tetragonal Zn4LaSr3 (P4/mmm, #123) by DFT-r2SCAN -> hyperbolic spectral bandwidth Δ(ħω) 0.00 eV, interband ε_2 averaged over 800–2500 nm 38
LaF3 (Pnma) by DFT-HSE06 -> calculated band-gap energy 9.7 eV; vs measured: LaF3 (P-3c1): band gap = 9.7 eV